Simulation summary

Ti6Rh7Al16 (space group Fm-3m) / rev-vdW-DF2 / density of states within about 0.4 eV of the Fermi level 0.546 states/eV per atom
MgIrP (space group P2_1/c), rhodium incorporated on the iridium sublattice, 1 of 8 replaced / r2SCAN+rVV10 / density of states within about 0.4 eV of the Fermi level 0.204 states/eV per atom
TiPt4Se5Te5 (space group P3m1), phosphorus incorporated on the tellurium sublattice (site 2 of 5), doped with 20% phosphorus / r2SCAN+D3(BJ) / density of states within about 0.4 eV of the Fermi level 0.332 states/eV per atom / net spin moment of the cell 0.099 μB / largest spin moment on one atom 0.127 μB
Pd2Te3 (space group R-3c), iodine incorporated on the tellurium sublattice, 1 of 18 replaced / optB88-vdW / density of states within about 0.4 eV of the Fermi level 0.536 states/eV per atom
Ca6TaO8 (space group Fm-3m) / PBEsol / density of states within about 0.4 eV of the Fermi level 0.289 states/eV per atom / shear modulus (Hill average) 72.09 GPa / Young's modulus (Hill average) 177.1 GPa / elastic constant C11 208.8 GPa / elastic constant C12 58.55 GPa / elastic constant C44 70.15 GPa
Co3Ni5Cu2 (space group P3m1) / vdW-DF-C09 / density of states within about 0.4 eV of the Fermi level 1.102 states/eV per atom / spin polarisation near the Fermi level -64.05 % / largest spin moment on one atom 1.625 μB
TiNbO4 (space group Pmma), neutral oxygen-site vacancy (next to 3 Ti), supercell of 24 atoms / HSE06 / density of states within about 0.4 eV of the Fermi level 0.132 states/eV per atom / spin polarisation near the Fermi level 96.64 % / net spin moment of the cell 4 μB / largest spin moment on one atom 0.560 μB
Sc6N5 (space group C2/m), neutral nitrogen-site vacancy (site 3 of 3), supercell of 33 atoms / HSE06 / density of states within about 0.4 eV of the Fermi level 0.230 states/eV per atom